TiO2 in its rutile form ((110) film strained 50% of the way to the lattice of RhO2, space group Cmm2, the ideal rutile cell's axes a ≤ b, single domain at 0 K and fixed strain) was studied in DFT-LDA (remark: the same calculation in r2SCAN+rVV10 missed its lab check; functionals disagree on how polar it is; the cell is polar, so this may be a frozen ferroelectric's response; its symmetry isn't settled; undoped rutile TiO2 comes out much too soft), where its lowest principal static k-value equals 205, its second-largest principal static dielectric constant equals 456 and its max. principal static k-value equals 6940.
Within GGA-PBEsol, anatase TiO2 co-doped with 1 Al on Ti and 1 Cl on O sites per 16 formula units (lowest arrangement found, stress-free, space group P1, the ideal anatase cell's axes a ≤ b, single domain at 0 K and fixed strain) (remark: the same calculation in r2SCAN+rVV10 missed its lab check; the cell is polar, so this may be a frozen ferroelectric's response) is found to have a lowest principal static k-value of 28.2, a second-largest principal static dielectric constant of 51.5 and a max. principal static k-value of 80.7.
a (001) superlattice of perovskite SrTiO3 and CaHfO3 (1 and 1 cation planes in turn, stress-free, space group Pc, pseudocubic axes a ≤ b, single domain at 0 K and fixed strain) was studied in DFT-LDA (remark: the same calculation in r2SCAN+rVV10 missed its lab check; the cell is polar, so this may be a frozen ferroelectric's response; omits the quantum motion that keeps real SrTiO3 non-polar), where its lowest principal static k-value equals 33.5, its second-largest principal static dielectric constant equals 56.0 and its max. principal static k-value equals 73.1.
Within DFT-LDA, perovskite SrHfO3 with 2 Ga for Hf and 1 O vacancy in 8 formula units (lowest arrangement found, stress-free, space group Amm2, pseudocubic axes a ≤ b ≤ c, single domain at 0 K and fixed strain) (remark: the same calculation in r2SCAN+rVV10 missed its lab check; its symmetry isn't settled) is found to have a lowest principal static k-value of 20.9, a second-largest principal static dielectric constant of 28.5 and a lower bound on the highest principal static permittivity of 33.
Within r2SCAN+rVV10 with PBEsol's Born charges and ε∞, Al-doped rutile TiO2 with 2 Al replacing Ti and 1 O vacancy per 8 formula units (lowest arrangement found, (101) film at 0% biaxial strain, space group Cm, the ideal rutile cell's axes, single domain at 0 K and fixed strain) (remark: this method missed its lab check; undoped rutile TiO2 comes out much too soft) is found to have a lowest principal static k-value of 28.0, a second-largest principal static dielectric constant of 30.2 and a max. principal static k-value of 67.8.
Within DFT-LDA, perovskite-type SrTiO3 in which calcium replaces 3 of the strontium atoms in 8 formula units (one quasi-random cell, stress-free, space group Pm, pseudocubic axes a ≤ b ≤ c, single domain at 0 K and fixed strain) (remark: the same calculation in r2SCAN+rVV10 missed its lab check; the perovskite cell's tilts and polarity may come from its cation order; the cell is polar, so this may be a frozen ferroelectric's response; omits the quantum motion that keeps real SrTiO3 non-polar) is found to have a lowest principal static k-value of 128, a second-largest principal static dielectric constant of 181 and a max. principal static k-value of 273.
Mg-doped rutile TiO2 with 1 Mg replacing Ti and 1 O vacancy per 8 formula units (lowest arrangement found, (101) film clamped to the lattice of IrO2, space group P1, the ideal rutile cell's axes, single domain at 0 K and fixed strain) was studied in GGA-PBEsol (remark: the same calculation in r2SCAN+rVV10 missed its lab check; for one orientation of the dopants; the cell is polar, so this may be a frozen ferroelectric's response; undoped rutile TiO2 comes out much too soft), where its lowest principal static k-value equals 63.6, its second-largest principal static dielectric constant equals 78.6 and its max. principal static k-value equals 118.
the perovskite phase of KNbO3 ((001) film at +2% biaxial strain, space group Amm2, pseudocubic axes a ≤ b, single domain at 0 K and fixed strain) was studied in DFT-LDA (remark: the same calculation in r2SCAN+rVV10 missed its lab check; the cell is polar, so this may be a frozen ferroelectric's response), where its lowest principal static k-value equals 20.9, its second-largest principal static dielectric constant equals 31.2 and its max. principal static k-value equals 78.3.